| Compound | Theory | Remark | Rate per path of descending the step by a hop (25 °C) [s⁻¹] | Rate per path of descending the step by a hop (100 °C) [s⁻¹] | Rate per path of descending the step by a hop (250 °C) [s⁻¹] | Rate per path of descending the step by a hop (400 °C) [s⁻¹] |
|---|---|---|---|---|---|---|
| individual Zr adatom at the Pt(111) B-step with triangular microfacets | transition-state theory on PBEsol | the same calculation in r2SCAN+rVV10 missed its lab check on barriers; the adatom is metastable, as it's lower once it enters or rearranges the surface | 310 | 29000 | 5.2e+06 | 9.2e+07 |